DFT results

monoclinic HfO₂ in P2₁/c, no. 14, hafnium-site calcium paired with hafnium-site silicon, charge -1, spin 1/2, about C1 symmetry, nucleus: Hf with 7 O at 2.02 to 2.33 Å, 3.54 Å from the atom with the most spin / HSE06 (remark: this charge is never the stable one; the isotropic part lacks core polarization) / principal ¹⁷⁷Hf hyperfine value (smallest in size) -8.31 MHz / principal ¹⁷⁷Hf hyperfine value (middle in size) -10.1 MHz / principal ¹⁷⁷Hf hyperfine value (largest in size) -10.7 MHz